{"formula": "Ta4CdRh11", "sg": "Ama2", "case": "far pair", "xc": "PBEsol", "mean density of states in a window of roughly ±0.4 eV centred on E_F [states/eV per atom]": 0.573}
{"formula": "Ru6NiCu2Al5", "sg": "P4mm", "xc": "MGGAC", "mean density of states in a window of roughly ±0.4 eV centred on E_F [states/eV per atom]": 0.883}
{"formula": "V2W5C2N5", "sg": "P3m1", "xc": "AM05", "mean density of states in a window of roughly ±0.4 eV centred on E_F [states/eV per atom]": 0.328}
{"formula": "Y4AlCl5", "sg": "P-1", "case": "neutral Al(i) center, 30-atom cell", "xc": "LDA", "mean density of states in a window of roughly ±0.4 eV centred on E_F [states/eV per atom]": 0.448}
{"formula": "FeCo2InN", "sg": "P2/m", "xc": "PBEsol", "mean density of states in a window of roughly ±0.4 eV centred on E_F [states/eV per atom]": 1.004, "spin polarization ratio near the Fermi energy [%]": -30.77, "largest local magnetic moment (spin contribution) [μ_B]": 1.526}
{"formula": "Sc7TaPt2Pd4Zn2", "sg": "Cm", "case": "middle pair", "xc": "r2SCAN+D3(BJ)", "mean density of states in a window of roughly ±0.4 eV centred on E_F [states/eV per atom]": 0.678}
{"formula": "Hf3Co4Ge2Si2", "sg": "C2/m", "case": "vanadium atom occupying a Hf lattice site (6-fold site), 1 in 9", "xc": "HSE06", "mean density of states in a window of roughly ±0.4 eV centred on E_F [states/eV per atom]": 0.359}
{"formula": "Zr2WMoC4", "sg": "P2/m", "case": "neutral Vac(Zr) center (site 1 of 2), 32-atom cell", "xc": "HSE06", "mean density of states in a window of roughly ±0.4 eV centred on E_F [states/eV per atom]": 0.241}
{"formula": "TiMoGa", "sg": "I4mm", "case": "Zn(Ga) center, 1 in 9", "xc": "SG4", "mean density of states in a window of roughly ±0.4 eV centred on E_F [states/eV per atom]": 0.951}
{"formula": "C15 TiCr2", "case": "W(Ti) center, 1 in 8", "xc": "r2SCAN", "mean density of states in a window of roughly ±0.4 eV centred on E_F [states/eV per atom]": 0.575}
{"formula": "Sr3Ir4Ga4", "sg": "I-42m", "case": "Si(Ga) center, 1 in 12", "xc": "r2SCAN", "mean density of states in a window of roughly ±0.4 eV centred on E_F [states/eV per atom]": 0.513}
{"formula": "Sc2IrAl", "sg": "Fm-3m", "case": "neutral Vac(Sc) center, 32-atom cell", "xc": "HSE06", "mean density of states in a window of roughly ±0.4 eV centred on E_F [states/eV per atom]": 0.414}
{"formula": "HfPd5Al", "sg": "P4/mmm", "xc": "HSE06", "mean density of states in a window of roughly ±0.4 eV centred on E_F [states/eV per atom]": 0.152, "G_VRH [GPa]": 70.13, "aggregate Young's modulus Y (VRH) [GPa]": 184.3, "C11 [GPa]": 237.3, "C12 [GPa]": 131.2, "C13 [GPa]": 127.7}
{"formula": "D022 tantalum trialuminide", "case": "Fe(Al) center (site 1 of 2), 1 in 27", "xc": "optB88-vdW", "mean density of states in a window of roughly ±0.4 eV centred on E_F [states/eV per atom]": 0.291, "spin polarization ratio near the Fermi energy [%]": -16.72, "net magnetic moment of the simulation cell (spin only) [μ_B]": 3.317, "largest local magnetic moment (spin contribution) [μ_B]": 2.560}
{"formula": "YZn12", "sg": "C2/m", "case": "Mg(Zn) center (site 3 of 3), 1 in 24", "xc": "SOGGA", "mean density of states in a window of roughly ±0.4 eV centred on E_F [states/eV per atom]": 0.230}
{"formula": "SrZrN2", "sg": "Imma", "xc": "optB86b-vdW", "mean density of states in a window of roughly ±0.4 eV centred on E_F [states/eV per atom]": 0.222}
{"formula": "Hf2ZrS4Te2", "sg": "P-3m1", "xc": "vdW-DF", "mean density of states in a window of roughly ±0.4 eV centred on E_F [states/eV per atom]": 0.237}
{"formula": "NbW6Mo5", "sg": "Immm", "case": "neutral H(i) center, 24-atom cell", "xc": "AM05", "mean density of states in a window of roughly ±0.4 eV centred on E_F [states/eV per atom]": 0.494}
{"formula": "Ti2V3C4", "sg": "C2/m", "xc": "HISS", "mean density of states in a window of roughly ±0.4 eV centred on E_F [states/eV per atom]": 0.290}
{"formula": "Cu3Sn", "sg": "P63/mmc", "case": "Sb(Cu) center, 1 in 18", "xc": "SG4", "mean density of states in a window of roughly ±0.4 eV centred on E_F [states/eV per atom]": 0.290}
{"formula": "UAl3", "sg": "Pm-3m", "case": "Sn substituting for Al, 1 in 24", "xc": "HSE06", "remark": "not the ground state", "mean density of states in a window of roughly ±0.4 eV centred on E_F [states/eV per atom]": 0.386, "spin polarization ratio near the Fermi energy [%]": 10.55, "largest local magnetic moment (spin contribution) [μ_B]": 2.415}
{"formula": "Ti2NbZn", "sg": "P4/mmm", "case": "neutral Zn(Ti) center, 32-atom cell", "xc": "HSE12s", "mean density of states in a window of roughly ±0.4 eV centred on E_F [states/eV per atom]": 0.755}
{"formula": "Pd3In", "sg": "Pm-3m", "case": "Pb(Pd) center, 1 in 24", "xc": "PBEsol", "mean density of states in a window of roughly ±0.4 eV centred on E_F [states/eV per atom]": 0.547}
{"formula": "La3Co2In4", "sg": "P3", "case": "neutral In(Co) center (9-fold site), 27-atom cell", "xc": "r2SCAN", "mean density of states in a window of roughly ±0.4 eV centred on E_F [states/eV per atom]": 0.747}
{"formula": "Sc5BiSe4", "sg": "Immm", "case": "neutral Sc vacancy (site 3 of 3), 30-atom cell", "xc": "r2SCAN+SOC", "mean density of states in a window of roughly ±0.4 eV centred on E_F [states/eV per atom]": 0.536}
{"formula": "FeZrF6", "sg": "Fm-3m", "xc": "LDA", "mean density of states in a window of roughly ±0.4 eV centred on E_F [states/eV per atom]": 0.505, "spin polarization ratio near the Fermi energy [%]": -100, "largest local magnetic moment (spin contribution) [μ_B]": 3.665}
{"formula": "FeMn6Pd", "sg": "Pmm2", "xc": "r2SCAN", "remark": "doubtful", "mean density of states in a window of roughly ±0.4 eV centred on E_F [states/eV per atom]": 0.840, "spin polarization ratio near the Fermi energy [%]": -14.96, "largest local magnetic moment (spin contribution) [μ_B]": 3.934}
{"formula": "VPd5Au2", "sg": "I4/mmm", "case": "neutral H(i) center, 32-atom cell", "xc": "PBEsol", "remark": "doubtful: it relaxed to a cell whose proportions differ from the given one's by over 8%", "mean density of states in a window of roughly ±0.4 eV centred on E_F [states/eV per atom]": 0.802, "net magnetic moment of the simulation cell (spin only) [μ_B]": 0.059, "largest local magnetic moment (spin contribution) [μ_B]": 0.709}
{"formula": "UOs2Si2", "sg": "Fmmm", "case": "As(Si) center, 1 in 16", "xc": "r2SCAN", "mean density of states in a window of roughly ±0.4 eV centred on E_F [states/eV per atom]": 0.571, "net magnetic moment of the simulation cell (spin only) [μ_B]": 0.003, "largest local magnetic moment (spin contribution) [μ_B]": 2.161}
{"formula": "SrCaPd4Sn2", "sg": "P-6m2", "case": "Ba(Ca) center, 1 in 4", "xc": "PBEsol", "mean density of states in a window of roughly ±0.4 eV centred on E_F [states/eV per atom]": 0.497}
{"formula": "MnCo4Al3", "sg": "R-3m", "xc": "PBEsol", "mean density of states in a window of roughly ±0.4 eV centred on E_F [states/eV per atom]": 0.571, "spin polarization ratio near the Fermi energy [%]": 49.55, "largest local magnetic moment (spin contribution) [μ_B]": 2.743}
{"formula": "CrMoRu6Al4", "sg": "Amm2", "xc": "OFR2", "mean density of states in a window of roughly ±0.4 eV centred on E_F [states/eV per atom]": 0.499, "spin polarization ratio near the Fermi energy [%]": 30.01, "largest local magnetic moment (spin contribution) [μ_B]": 1.794, "energy of mixing ΔE_mix (reference states: CrRu3Al2 and MoRu3Al2, both in space group Cmmm) [meV per atom]": -10.47}